{"compound": "polar dissociation of an isolated Ir(CO)(PH3) molecule to Ir(CO)⁻ and PH3⁺ by electron impact", "method": "B2GP-PLYP-D3(BJ)//ωB97X-D3(BJ)", "remark": "not checked against measurements; includes a large, rough spin-orbit shift", "thermochemical onset at 0 K [eV]": 10.10}
{"compound": "gas-phase ion-pair dissociation e⁻ + MoO2Br2 → MoO2Br⁺ + Br⁻ + e⁻", "method": "B2GP-PLYP-D3(BJ)//ωB97X-D3(BJ)", "remark": "not checked against measurements", "thermochemical onset at 0 K [eV]": 9.49}
{"compound": "gas-phase electron-impact dissociative ionization TeH(SiH3) + e⁻ → H⁺ + Te(SiH3) + 2e⁻", "method": "ωB97M-V//ωB97X-D3(BJ)", "remark": "not checked against measurements", "thermochemical onset at 0 K [eV]": 16.13}
{"compound": "gas-phase dissociative ionization e⁻ + MoO2(NMe2)2 → MoO(NMe2)2 + O⁺ + 2 e⁻", "method": "PBE0-D3(BJ)//ωB97X-D3(BJ)", "remark": "not checked against measurements", "thermochemical onset at 0 K [eV]": 20.49}
{"compound": "gas-phase dissociative electron attachment e⁻ + InMe2(iPr) → InMe(iPr)⁻ + CH3", "method": "r2SCAN-D4//ωB97X-D3(BJ)", "remark": "not checked against measurements", "thermochemical onset at 0 K [eV]": 1.16}
{"compound": "gas-phase electron-impact dissociative ionization GeFBr + e⁻ → F⁺ + GeBr + 2e⁻", "method": "B2GP-PLYP-D3(BJ)//ωB97X-D3(BJ)", "remark": "not checked against measurements", "thermochemical onset at 0 K [eV]": 22.72}
{"compound": "gas-phase dissociative ionization e⁻ + Me2C=CH2 → CH3CCH2⁺ + CH3 + 2 e⁻", "system": "parent molecule: isobutene", "method": "r2SCAN-D4//ωB97X-D3(BJ)", "thermochemical onset at 0 K [eV]": 11.35}
{"compound": "gas-phase dissociative ionization e⁻ + MoO2(Me-amd) → MoO2 + Me-amd⁺ (rearranged) + 2 e⁻", "system": "Me-amd: N,N'-dimethylacetamidinato", "method": "ωB97M-V//ωB97X-D3(BJ)", "remark": "not checked against measurements", "thermochemical onset at 0 K [eV]": 13.26}